First-principles data

We ran optPBE-vdW on Bi substituting for Mn in Ca2MnO3 (P-3m1) (1 in 4) and found that its highest spin magnetic moment among all atomic sites is 4.262 μB.
When tetragonal V2Cu5Ni (P-4m2) is calculated with GGA-PBEsol (remark: doubtful: the cell and its end members may not have kept one structure), the mixing energy relative to VNi3 and VCu3 in the I4/mmm structure is 17.46 meV/atom.
When a neutral B vacancy defect in rhombohedral Ba2Pd6AuB (R-3m) (40-atom simulation cell, with respect to the elemental phases) is calculated with r²SCAN (remark: doubtful), the defect formation energy is 1.64 eV.
When tetragonal Ta4NbW (P4/mmm) is calculated with GGA-PBEsol, the lowest q = 0 optical phonon frequency ν_opt (minus sign if imaginary) is 50.17 cm⁻¹.
We ran GGA-PBEsol on a Lu-on-Ca substitution in hexagonal CaCdPH (P6_3mc) (1 of 8 replaced) (remark: doubtful) and found that its substitution energy E_sub is 0.77 eV.
When a Mg-on-Ag substitution in orthorhombic Au5Ag (Cmmm) (1 of 6 replaced) is calculated with r²SCAN, the cell parameter a is 4.107 Å, the lattice parameter b is 12.64 Å, the unit-cell parameter c is 4.037 Å, the mean dopant–neighbour distance over the 12 closest atoms is 2.887 Å and the relative change in volume per atom is -0.074 %.
We ran GGA-PBEsol on trigonal Ga3PSb2(11-20) (P3m1) (t_film = 8.3 Å) and found that its avg. NN distance rNN is 2.489 Å, its vertical distance between the film's topmost and bottommost nuclei is 7.166 Å and its shortest nearest-neighbor distance is 2.321 Å.
When a sheet of monoclinic HfTeSe4 (C2/m) (thickness of 2 layers) is calculated with r2SCAN+D3(BJ) (remark: doubtful), the effective mass of electrons is 0.16 m0.
When the (001) surface of YGaF6 (Fm-3m) (16.2 Å film) is calculated with BLYP, the VBM depth below vacuum is 8.66 eV.
When a sheet of rhombohedral Cu2TeCl6 (R-3) (1 ML) is calculated with mBEEF, the electron affinity is 4.41 eV.
We ran LDA on a Te-on-S substitution (6-fold site) in orthorhombic BaMg2S3 (Immm) (1 of 27 replaced) and found that its theoretical maximum gap around the Fermi energy is 1.693 eV and its theoretical energy separation between the highest filled and lowest empty states is 1.693 eV.
We ran HISS on rhombohedral Ti3ZnC (R-3m) and found that its electronic DOS in a window of about ±0.4 eV centered on the Fermi energy is 0.407 states/eV per atom.